Calculated properties

Compound	Symmetry	System	Method	Remark	Result
amorphous Si3N4 with 4.3 NH2 and 4.3 NH per nm²	-	reaction N-H* + Hf(OtBu)4 → N-Hf(OtBu)3* + tBuOH (Hf(OtBu)4 = tetrakis(tert-butoxo)hafnium) at a full inhibitor layer of acetylacetone (enol) (bound by Hacac + NH2* → C5H7O2* + NH3; 3.4 per nm²), less one molecule per cell,, 1.16 nm² cell, gas at 10 Pa	transition-state theory on rev-vdW-DF2//r²SCAN+rVV10	not checked against measurements; a higher saddle may lie on the way; crowded by its periodic images; its edge-sharing tetrahedra may be unusually reactive; one patch of a glass that a learned potential made; the slab has a lower form; with estimated vibrations	log10 of the net turnover frequency in s⁻¹ at 150 °C, neglecting competing reactions -42.4; log10 of the net turnover frequency in s⁻¹ at 250 °C, neglecting competing reactions -35.4; log10 of the net turnover frequency in s⁻¹ at 350 °C, neglecting competing reactions -30.7
surface obtained from fluorinated wurtzite ZnO(0001) (bridging F density 5.6 nm⁻²) by substituting 2 F per O at a density of 3.7 O nm⁻²	-	1.08 nm² supercell	r²SCAN+rVV10	from a provisional projection; the polar slab has an unscreened field	⟨ICOHP⟩ of F–Zn bonds for an added F atom bound to 4 Zn with at least one of them over 0.6 Å higher than itself -0.88 eV; mean ICOBI per F–Zn bond for added F coordinated to 4 Zn and lying more than 0.6 Å below at least one of them 0.09
CF2 adsorbate on W(110)	-	-	rev-vdW-DF2	this method missed its lab check; some starts fell apart, so it may be short-lived	formation energy (gas-phase references: HF, CH4, H2) 2.12 eV
amorphous In-Ga-Zn oxide (In:Ga:Zn = 10:1:1)	-	In atom (bonded to 5 O at 2.08 to 2.23 Å) (the lower in coupling of 2 such), defect-free, quenched sample 4	LAK on r²SCAN geometries	such values missed their lab check, which had only other elements; a learned potential made the glass	nuclear quadrupole interaction constant C_Q(¹¹⁵In) -178 MHz
NiO (100) surface, no adsorbates	-	etch step CF4(g) → CF3 (on 1 Ni and 1 O) + F (on 1 Ni) (CF4 breaking its C-F bond), 1.38 nm² supercell	r²SCAN+rVV10	no Hubbard U	ZPE contribution to the adsorption energy of the unreacted adsorbed state 0.02 eV; ΔE_ZPE for the reaction, from isolated reactants to product 0.01 eV
the gas-phase dissociation Ru(allyl)I → RuI + allyl	-	-	CCSD(T)//ωB97X-D3(BJ)	not checked against measurements	bond dissociation energy at 0 K 3.26 eV
SiBr3CH3(a) → SiBr2CH3(a) + Br(a) on the Si-terminated (111) face of TiSi2, Strukturbericht C54	-	-	harmonic transition-state theory on rev-vdW-DF2	this method missed its lab check on barriers	log10 k_f(200 °C) in s⁻¹ 7.6; log10 k_f(300 °C) in s⁻¹ 8.5; log10 k_f(400 °C) in s⁻¹ 9.1; log10 of the reverse rate constant in s⁻¹ at 300 °C, per site at unit coverages 1.4; log10 of the probability of reaction per surface impingement from the gas at 300 °C -4.7
Ti_Mo–H_ad defect pair in a free-standing trigonal-prismatic (2H) MoTe2 monolayer	-	-	r²SCAN+rVV10	the same atoms are lower as another defect; not checked against measurements	formation energy when neutral (from hcp Ti, H2 gas and bcc Mo) -0.14 eV
alpha-Al2O3	R-3c	Ga on Al's site, net spin 1 μB at charge +1 and 0 μB at charge 0	HISS	from an extrapolated curve; such values missed their lab check	ΔE_rel at q = +1, initial geometry q = 0 1.48 eV; mean number of phonons emitted (Huang–Rhys factor) on relaxing in charge state +1 from the charge 0 geometry 26
gas-phase dissociative ionization e⁻ + Ge(OMe)4 → Ge(OMe)3 + OCH3⁺ (rearranged) + 2 e⁻	-	-	ωB97M-V//ωB97X-D3(BJ)	not checked against measurements	0 K thermochemical limit for the reaction 10.98 eV
reaction Ru(CH3C(O)CC(CH3)O)(acac)2* → Ru(acac)2* + CH3C(O)CC(CH3)O* on Al-terminated RuAl(100)	-	acac: acetylacetonate	harmonic transition-state theory on rev-vdW-DF2	this method missed its lab check on barriers	log10 of the reverse rate constant in s⁻¹ at 300 °C, per site at unit coverages -10.8
Si-I	-	O_i-Se_Si, charge +1, Cs symmetry, local vibrational mode: the 2nd highest of 2, mostly of atoms other than the defect's O	r2SCAN meta-GGA	-	squared amplitude of the normalized mass-weighted eigenvector on a Si atom 1.64 Å from the defect O 0.46; squared amplitude of the normalized mass-weighted eigenvector on a Si atom 1.60 Å from the defect O 0.43; fractional contribution of the defect's oxygen atom to the kinetic energy of the mode 0.09
the reaction Ti(NH2)Cl3* → Ti(NH2)Cl2* + Cl* on N/Ti-terminated TiN(100)	-	-	harmonic transition-state theory on rev-vdW-DF2	this method missed its lab check on barriers	log10 k_f(200 °C) in s⁻¹ 1.0; log10 k_f(300 °C) in s⁻¹ 3.2; log10 k_f(400 °C) in s⁻¹ 4.7; log10 of the reverse rate constant in s⁻¹ at 300 °C, per site at unit coverages 10.9
Ag	Fm-3m	freestanding 2.37-nm-thick (111)-oriented thin film, [1-21] transport, 10 ML slab, 300 K	RPBE on rescaled r²SCAN geometries	not checked against measurements	conductance per unit width in the ballistic limit 25.5 G₀/nm; conductance per unit cross-section in the ballistic limit 0.812 ×10¹⁵ S/m²; (G_bal/A)/(G_bal/A)_bulk 0.978; (σ/τ)/(σ/τ)_bulk at equal constant τ 0.962
reduced-density amorphous InGaZnO4 (ρ = 5.53 g cm⁻³)	-	In atom (neighbours O at 2.04, 2.17, 2.28, 2.45 and 2.47 Å; nearest metal Zn at 2.80 Å; 2.12 Å from the defect) with the most spin in its sphere at an O vacancy holding one H (charge 0; as H on metal; the missing O was bonded to 1 In and 2 Zn; nearest metals Zn at 1.3 Å, Zn at 2.1 Å, In at 2.1 Å, Ga at 3.1 Å and Zn at 3.7 Å)	LAK on r²SCAN geometries	not checked against measurements; a learned potential made the glass; it may ionize in a larger cell; the isotropic part lacks core polarization; this form is never the stable one in HSE06	¹¹⁵In Fermi contact hyperfine coupling 4105 MHz; principal value of A(¹¹⁵In) with the smallest magnitude 4032 MHz; ¹¹⁵In hyperfine coupling tensor principal component (intermediate in magnitude) 4039 MHz; principal value of A(¹¹⁵In) with the largest magnitude 4245 MHz
the gas-phase dissociation AlMe2(OtBu)⁻ → AlMe2 + OtBu⁻	-	-	ωB97M-V//ωB97X-D3(BJ)	not checked against measurements; the ion is at best metastable	D(0 K) 3.15 eV
zinc-blende GaP	F-43m	Sn_P center	DD-RSH-CAM	-	distance between Sn and its nearest neighbor Ga in the +1 charge state 2.51 angstrom; Sn dopant offset from the lattice site at q = +1 0.09 angstrom; distance between Sn and its nearest neighbor Ga in the 0 charge state 2.50 angstrom; Sn dopant offset from the lattice site at q = 0 0.03 angstrom; distance between Sn and its nearest neighbor Ga in the -1 charge state 2.50 angstrom; Sn dopant offset from the lattice site at q = -1 0.02 angstrom
SiC_ad → C_ad + Si_ad on the (10-15) surface of Ru	-	-	optB88-vdW//rev-vdW-DF2	not checked against measurements	reaction energy with each species adsorbed separately -0.91 eV
stepwise complex formation reaction [AuCl(H2O)3]²⁺ + Cl⁻ ⇌ [AuCl2(H2O)2]⁺ + H2O in aqueous medium	-	-	DLPNO-CCSD(T)/CBS//B3LYP-D4 plus ωB97M-V/SMD solvation with no outer waters	the same calculation in ωB97M-V/SMD missed its lab check; the method's mean absolute error on like measurements is 9.5 log units	decadic logarithm of the complexation constant at 25 °C 27.7
isolated neutral He–Ga diatomic system	-	minimum-energy electronic state among those found	scalar-relativistic r²SCAN	-	highest occupied molecular orbital energy at a separation of 0.07 Å -6.09 eV; highest occupied molecular orbital energy at a separation of 0.1 Å -6.04 eV; highest occupied molecular orbital energy at a separation of 0.125 Å -6.00 eV; highest occupied molecular orbital energy at a separation of 0.15 Å -5.94 eV; highest occupied molecular orbital energy at a separation of 0.2 Å -5.83 eV; highest occupied molecular orbital energy at a separation of 0.25 Å -5.77 eV
Si–H bond-breaking reaction of Si(OH)3-H with water in the aqueous phase	-	associative reaction in pure water with 3 more waters included explicitly, alternative to the lowest route found	r²SCAN-D4/SMD//B3LYP-D4	this method missed its lab check	Gibbs free energy of activation ΔG‡ at 25 °C for the greatest climb from the reactants or any previously reached minimum 86.7 kJ mol⁻¹
interstitial H in amorphous In-Ga-Zn oxide (In:Ga:Zn = 3:1:1)	-	168-atom sample no. 1	HSE06 (relaxed in HSE06)	a learned potential made the glass; the activation energy is too high, to judge by measurements	long-range migration enthalpy E_m from the ground-state site, q = +1 1.29 eV
the gas-phase ligand exchange BCl3 + AlI3 → BCl2I + AlClI2	-	-	CCSD(T)//ωB97X-D3(BJ)	not checked against measurements; its basis overbinds saddles with such heavy atoms, so the barrier is probably too low	relative enthalpy ΔH of the singlet TS in step 2 of 2 at 298 K (separated reactants as zero) -4.9 kJ mol⁻¹
2×1 H/Ge(001) surface with one C atom dimerized with the first atom	-	reaction H* + H* → H2(g) (recombinative desorption) at neighbouring atoms of two dimers in one row (Ge-H and Ge-H), 2.56 nm² supercell	r²SCAN+rVV10	this method missed its lab check on barriers	activation energy E_a 1.67 eV; barrier for the back reaction of the adsorbed products 0.13 eV